- fluorinated α-Al2O3(0001) (15.3 bridging F/nm²) with adsorbed TiI4, molecular adsorption, coverage 0.73 nm⁻²: r2SCAN+rVV10 shortest nonbonded distance from I of the adsorbed species to F of the substrate surface 3.56 Å, largest Δd(I-Ti) on adsorption 0.002 Å